DFT results

- La₆Ge₂VS₁₄ (space group P3, trigonal): HSE calculated energy gap 2.22 eV
- RbPaS₃ (space group Pm3̄m, cubic): HSE calculated energy gap 2.13 eV
- Pd₂AgAs (space group P4/mmm, tetragonal): r²SCAN calculated energy gap 0.00 eV
- triclinic CaSi₂O₅: GW (G₀W₀@r2SCAN) calculated energy gap 8.32 eV